- HfInNaF$_{6}$ (P312, No. 149), biaxially strained by +1% in the (10$\bar{1}$0) plane: BLYP harmonic average of the effective mass of holes over crystal directions 1.676 mₑ, strain energy 0.366 meV per atom, avg. in-plane stress (+ = tension) 0.282 GPa
- Nb$_{3}$CN$_{2}$ (Immm, No. 71): r2SCAN meta-GGA DOS within ~0.2 eV of E$_{F}$ 0.344 states/eV per atom
- Zr$_{2}$TiHfO$_{2}$ (P1, No. 1): r2SCAN meta-GGA unit-cell edge length a 6.010 angstrom, cell parameter along the b axis 6.013 angstrom, lattice constant c 6.367 angstrom, calculated density 8.173 g cm⁻³, mean nearest-neighbor separation 2.237 angstrom, d$_{min}$(Zr–first shell) 2.253 angstrom
- Y$_{5}$As (R$\bar{3}$m, No. 166): DFT (PBEsol) K$_{0}$ 44 GPa
- Cd2SnS2Te (I4/mmm): HSE06 hybrid DFT (remark: doubtful: it includes the strain energy of another functional's geometry) formation enthalpy -0.37 eV per atom
- ScSiSe3 (R-3): rev-vdW-DF2 computed E$_{gap}$ 1.20 eV
- PbCd2S3 (P3m1): MS0 cell volume per atom 28.6 Å^3/atom
- TaCsAs$_{2}$O$_{8}$ (C2/m, No. 12): DFT (PBEsol) computed E$_{gap}$ 3.01 eV